Calculated properties

Within PET-OMat-S (machine-learned potential), Ta3Ru3P2 (Pm) (remark: doubtful: it relaxed to a cell whose proportions differ from the given one's by over 8%; without LO-TO splitting) is found to have a top optical phonon of 415 cm⁻¹.
Within MACE-MPA-0 (machine-learned potential), W₂MoN₃ (tungsten molybdenum nitride) (P6̄m2) (remark: without LO-TO splitting) is found to have a top optical phonon of 582 cm⁻¹.
Within CHGNet 0.3.0 (machine-learned potential), L10 NiCo (P4/mmm) (remark: without LO-TO splitting) is found to have a top optical phonon of 237 cm⁻¹.
Zn₄HfSiO₈ (I4̄) was studied in SevenNet-l3i5+D3(BJ) (machine-learned potential) (remark: without LO-TO splitting), where its top optical phonon equals 830 cm⁻¹.
YSc₂Ga₂N₅ (yttrium scandium gallium nitride) (Imm2) was studied in DFT (LDA) (remark: without LO-TO splitting), where its top optical phonon equals 683 cm⁻¹.
Within DFT-PBEsol, Ga₂PSb (P3m1) (at the lattice parameters of In₂PSb) (remark: without LO-TO splitting) is found to have a top optical phonon of 261 cm⁻¹.
Within PET-OMAD-S (machine-learned potential), Sc3Ge2Cl (P-3m1) (remark: without LO-TO splitting) is found to have a top optical phonon of 271 cm⁻¹.
Within EAM (force field), FeCoNi2 (Pmma) (remark: without LO-TO splitting) is found to have a top optical phonon of 311 cm⁻¹.
KLaCr₂O₆ (potassium lanthanum chromium oxide) (P4/mmm) was studied in DFT-PBE (remark: without LO-TO splitting), where its top optical phonon equals 535 cm⁻¹.
AsCuS₂ (P3m1) was studied in PET-OMAD-S (machine-learned potential) (remark: without LO-TO splitting), where its top optical phonon equals 366 cm⁻¹.
Within SevenNet-0 (machine-learned potential), MgCdZn₂S₄ (magnesium cadmium zinc sulfide) (Cm) (remark: without LO-TO splitting) is found to have a top optical phonon of 316 cm⁻¹.
Heusler LaCu₂In (uniaxial strain ε = -4.5% along [111]) was studied in DFT (LDA) (remark: without LO-TO splitting), where its top optical phonon equals 169 cm⁻¹.